{"compound": "barium scandium selenide (BaScSe2)", "space_group": "R-3m, rhombohedral", "method": "DFT (r2SCAN)", "volume [Å³ per atom]": 26.8}
{"compound": "Sr4AgAu3P2Sb2", "space_group": "Imm2", "method": "DFT (r2SCAN)", "volume [Å³ per atom]": 25.9}
{"compound": "CaNb2Ir2 intermetallic", "space_group": "I4/mmm, tetragonal", "method": "MACE-MPA-0 (machine-learned potential)", "volume [Å³ per atom]": 20.7}
{"compound": "Pt2CoAl3 intermetallic", "space_group": "P4/mmm, tetragonal", "system": "-0.75% uniaxial strain along [110]", "method": "DFT (PBEsol)", "volume [Å³ per atom]": 13.2}
{"compound": "SnS2 (tin(IV) sulfide)", "space_group": "Fd-3m, cubic", "method": "hybrid DFT (HSE06)", "volume [Å³ per atom]": 23.6}
{"compound": "sodium gold hydride (Na2AuH5)", "space_group": "I4mm, tetragonal", "method": "PET-OMAD-S (machine-learned potential)", "volume [Å³ per atom]": 12.2}
{"compound": "Rb2Na2HfTe4", "space_group": "C222", "method": "r2SCAN+D3(BJ)", "volume [Å³ per atom]": 40.8}
{"compound": "VWCN", "space_group": "P3m1", "system": "-0.8% uniaxial strain along [11-20]", "method": "r2SCAN+SOC", "volume [Å³ per atom]": 9.5}
{"compound": "Zn2SeTe", "space_group": "P3m1", "system": "at 0.5 GPa", "method": "DFT (r2SCAN)", "volume [Å³ per atom]": 25.4}
{"compound": "ordered In0.75Al0.25As", "space_group": "R3m, rhombohedral", "system": "+1.6% uniaxial strain along [11-20]", "method": "r2SCAN+D4", "volume [Å³ per atom]": 26.9}
{"compound": "Na3LiCl2I2", "space_group": "C2", "method": "DFT (PBEsol)", "volume [Å³ per atom]": 32.7}
{"compound": "ordered Zn0.5Cd0.5CN2", "space_group": "R-3m, rhombohedral", "system": "2 + 2 superlattice", "method": "DFT (PBEsol)", "volume [Å³ per atom]": 11.8}